First-principles data

Mg8PdAu2 (C2/m)
functional: r²SCAN
R at λ = 450 nm: 72 %
R at λ = 550 nm: 77 %
R at λ = 633 nm: 74 %
R at λ = 650 nm: 73 %

YNi2Al5 (I4/mmm)
functional: r²SCAN
R at λ = 450 nm: 49 %
R at λ = 550 nm: 46 %
R at λ = 633 nm: 49 %
R at λ = 650 nm: 49 %

Y6BiSb2Se3 (C2/m)
functional: r2SCAN+rVV10
R at λ = 450 nm: 35 %
R at λ = 550 nm: 28 %
R at λ = 633 nm: 27 %
R at λ = 650 nm: 27 %

Na3Ba(O2)4 (I4/mmm)
functional: r²SCAN
R at λ = 450 nm: 3 %
R at λ = 550 nm: 2 %
R at λ = 633 nm: 13 %
R at λ = 650 nm: 25 %

YNi2Ga3 (Cmcm)
functional: r²SCAN
R at λ = 450 nm: 48 %
R at λ = 550 nm: 47 %
R at λ = 633 nm: 50 %
R at λ = 650 nm: 51 %

Y6Rh5Ga (Immm)
functional: r²SCAN
R at λ = 450 nm: 37 %
R at λ = 550 nm: 38 %
R at λ = 633 nm: 55 %
R at λ = 650 nm: 57 %

Sc10Ge3As3 (P-62m)
functional: r²SCAN
R at λ = 450 nm: 44 %
R at λ = 550 nm: 42 %
R at λ = 633 nm: 45 %
R at λ = 650 nm: 46 %

TaZnGa2 (I-4m2)
functional: r²SCAN
R at λ = 450 nm: 46 %
R at λ = 550 nm: 42 %
R at λ = 633 nm: 46 %
R at λ = 650 nm: 46 %